At the harmonic transition-state theory on optB88-vdW//rev-vdW-DF2 level, the reaction Ta((CH3)3CN)(NH2)* → Ta((CH3)3CN)(NH)* + H* on N-terminated ε-TaN(10-11) (remark: the same calculation in rev-vdW-DF2 missed its lab check on barriers; the barrier may be too low, as DFT didn't follow the whole path) shows a log10 k_fwd (s⁻¹) at 200 °C of 1.5, a log10 k_fwd (s⁻¹) at 300 °C of 3.5, a log10 k_fwd (s⁻¹) at 400 °C of 5.0 and a log10 of the reverse reaction rate per site in s⁻¹ at unit coverages and 300 °C of -3.2.
At the HSE06 on r2SCAN geometries level, an O atom (bonded to 2 In and 2 Zn; 3.60 Å from the defect) at interstitial H (charge +1; as a hydroxyl; nearest metals Zn at 2.2 Å, Zn at 2.3 Å, In at 2.4 Å, Zn at 2.8 Å and In at 2.9 Å) in amorphous In-Zn mixed oxide with a molar In-to-Zn ratio of 1:1 (remark: such values missed their lab check; a learned potential made the glass) shows a ¹⁷O quadrupolar coupling constant C_Q of 1.52 MHz.
According to r2SCAN+rVV10, B-doped wurtzite AlN with B on 8.33% of cation sites ((0001) film, +3% epitaxial strain, one Al44B4N48 SQS supercell) has a volume per cation of 20.73 Å³, an axial ratio of 1.527, a mean wurtzite internal parameter u of 0.3895 and a (σxx + σyy)/2 with z along the plane normal, tensile positive of 13.2 GPa.
According to PBEsol on HSE06 geometries, the (F_N–V_Ga) defect complex in wurtzite gallium nitride [P6_3mc] (q = +2, S = 3/2, approximate Cs symmetry) (remark: a state with opposed spins is lower; the ground state is unsure) has an integrated spin density summed over all F sites of 0.01 electrons, an integrated spin density summed over all Ga sites of 0.02 electrons and an integrated spin density summed over all N sites of 2.98 electrons.